| compound | space group | system | method | result |
|---|---|---|---|---|
| Sr3V2O8 | R-3m | +1.5% uniaxial strain along [1-100], other dimensions held | DFT-PBEsol | strain-induced change in total energy 1.037 meV/atom; σ$_{uniaxial}$ (tensile > 0) 1.744 GPa |
| monoclinic ZnAg$_{2}$SiSe$_{2}$Te$_{2}$ | #5 | uniaxial strain ∥ [100]: +2%, transverse dimensions constant | hybrid DFT (HSE06) | calculated smallest direct gap 1.164 eV |